{"formula": "vacancy-ordered double perovskite Cs2PtI6", "case": "+1.5% equibiaxial strain in (111), other strain components zero", "xc": "GGA-PBEsol", "electron effective mass [electron masses]": 0.35}
{"formula": "HfSn2PtS8 (hafnium tin platinum sulfide)", "sg": "C2/m, no. 12", "xc": "r²SCAN", "electron effective mass [electron masses]": 0.41}
{"formula": "SiSe2", "sg": "P-3m1, no. 164", "case": "+0.75% (0001) biaxial strain", "xc": "TASK", "electron effective mass [electron masses]": 0.35}
{"formula": "cubic perovskite TlNiF3", "sg": "Pm-3m, no. 221", "xc": "GGA-PBEsol", "electron effective mass [electron masses]": 1.42}